{"compound": "Mg₂Cd₂Zn₃O₇", "space_group": "#160", "system": "point defect V_Mg⁰ (site 1 of 2), 42-atom cell", "method": "r²SCAN", "mean outward shift of the defect site's first shell of neighbours [Å]": 0.378, "largest shift of a host atom [Å]": 0.401}